DFT results

Formula & Symmetry & Functional & Remark & Energy relative to the Fmmm structure [meV/atom] \\
\hline
CuGe$_2$ & I4/mmm & DFT-PBE & doubtful: it includes the strain energy of another functional's geometry & 133.7 \\
hexagonal pentatantalum trisilicide & P6$_3$/mcm & MACE-MPA-0 (machine-learned potential) & - & 95.26 \\